First-principles data

Within DFT (r2SCAN), an O atom (bonded to 2 In and 1 Ga; to 3 In and 1 Ga without the defect; 1.65 Å from the defect) at interstitial H (charge -1; as a hydroxyl; nearest metals Ga at 2.4 Å, Zn at 2.4 Å, In at 2.5 Å, In at 2.8 Å and Ga at 3.3 Å) in non-crystalline InGaZnO4 formed by cooling at 3 kelvin per picosecond (remark: such values missed their lab check; a learned potential made the glass; it may ionize in a larger cell; metals trap two of the electrons, and in HSE06 such forms are almost never as stable as charge +1; includes a lasting rearrangement of the glass) is found to have a nuclear quadrupole coupling constant C_Q of ¹⁷O of 4.62 MHz and a quadrupolar asymmetry parameter ηQ of 0.12.

The reaction Si-H + HCl → Si-Cl + H2 of one molecule with one Si-H bond in hydrogenated a-Si containing 10 atomic percent hydrogen (represented by H12Si108) (for a typical Si–H bond of 1.5 Å, d(Si–H) = 1.50 Å and d(Si–Si) = 2.33, 2.35, 2.48 Å at the attacked Si, departing H coordinated to 1 Si) was studied in rev-vdW-DF2 on r2SCAN+rVV10 geometries (remark: barely checked against measurements; a learned potential made the glass; some cells of the glass have a lower form; probably about 0.2 eV too low, to judge by coupled cluster on molecules), where its energy of the activated complex relative to the free gas and the bare glass equals 0.89 eV.